Computed values

Compound  System  Theory  Mean Bader charge of Sr [e]  Mean Bader charge of Hf [e]  Mean Bader charge of W [e]  Mean Bader charge of O [e]
Sr/W-codoped HfO2 in the antipolar Pbca phase, 6.25 cation% Sr and 6.25 cation% W  σ = 0, single SQS configuration, Hf28Sr2W2O64  r²SCAN+rVV10  1.59  2.73  3.14  -1.34